DFT results

Sc2GaSn (No. 11); r2SCAN; Fermi-level density of states 0.67 per eV per atom
KV2TeO8 (C2/m); r2SCAN; Fermi-level density of states 0.20 per eV per atom
CaCo2P2 (No. 164); r2SCAN; Fermi-level density of states 0.68 per eV per atom
Zr6In2Al (No. 189); r2SCAN; Fermi-level density of states 0.95 per eV per atom
SrCu4Sn12 (Im-3); r2SCAN; Fermi-level density of states 0.41 per eV per atom
Sc13Os3Br16 (Pnnm); r²SCAN+rVV10; Fermi-level density of states 0.32 per eV per atom
Re3P4 (No. 12); r2SCAN; Fermi-level density of states 0.36 per eV per atom
TiTa4Nb5 (No. 123); r2SCAN; Fermi-level density of states 1.33 per eV per atom
V6CoAs (Pm-3); r2SCAN; Fermi-level density of states 1.14 per eV per atom
BaMg3Ni (No. 221); r2SCAN; Fermi-level density of states 0.56 per eV per atom
ZrTi2Ni3PdAs4 (Pm); r2SCAN; Fermi-level density of states 0.16 per eV per atom
Ti6Ni5Ir (C2/m); r2SCAN; Fermi-level density of states 0.67 per eV per atom
BaAuI6 (No. 2); r²SCAN+rVV10; Fermi-level density of states 0.14 per eV per atom
TiNb6In2 (C2/m); r2SCAN; Fermi-level density of states 0.78 per eV per atom
Gd4Ni2Zn3 (No. 10); r2SCAN; Fermi-level density of states 0.58 per eV per atom
NbRhPt3 (No. 63); r2SCAN; Fermi-level density of states 0.82 per eV per atom